interstitial O atom near the interface of a HfO2 layer on Ge(001), 0.5 Å into the Ge from interface 1, the upper (001) face of Ge against HfO2, bonded to 2 Ge at charge +2, bonded to 1 Ge + 1 Hf at charge -2 by HSE (remark: one site in one model; one charge is only metastable; includes a wider rearrangement of the stack; the defect moves or rebonds away from this site; not converged with the cell's size; its depth differs with its charge; this method missed its lab check; includes rebonding) → mass-weighted displacement ΔQ between the charge states (0/-1) 29.6 amu^½ Å